the gas-phase ion-pair formation e⁻ + GeHCl2 → GeHCl⁺ + Cl⁻ + e⁻ was studied in ωB97M-V//ωB97X-D3(BJ) (remark: not checked against measurements), where its 0 K thermochemical threshold energy equals 8.31 eV.

the gas-phase dissociative ionization e⁻ + Hdmpd → (CH3)2CCHC(CH2)2 + H⁺ + 2 e⁻ (parent molecule: 2,4-dimethyl-1,3-pentadiene) was studied in CCSD(T)//ωB97X-D3(BJ), where its 0 K thermochemical threshold energy equals 17.38 eV.